Calculated properties

crystal & case & method & remark & Mg 2p3/2 XPS peak position on a binding-energy scale zeroed at the adsorbate-free surface's vacuum level and calibrated with one measured line [eV] \\
\hline
hydroxylated (111) surface of MgO with a bridging OH coverage of 13.1 nm⁻² & Mg atom (bonded to 3 O of the surface) of the adsorbed product of the step O-H* + O-Mg(C5H5)* → (O)2Mg* + CpH (earlier: MgCp2 binds at O-H and loses Cp as CpH), areal coverage of 1.09 per square nanometer & HSE06 ΔSCF on r2SCAN+rVV10 geometries & its lab check passed, but had no case like this; its calibration, in a metal, may not carry over; the product may have lower forms & 53.37 \\